Calculated properties

PBEsol on HSE06 geometries run on cubic indium oxide, interstitial O, charge +1, spin 1/2, about C1 symmetry, nucleus: In with 6 O at 2.13 to 2.25 Å, 4.85 Å from the atom with the most spin (remark: the isotropic part lacks core polarization) finished: ¹¹⁵In isotropic hyperfine constant = -7.20 MHz, anisotropic ¹¹⁵In hyperfine interaction constant b (A∥ = a + 2b) = 0.92 MHz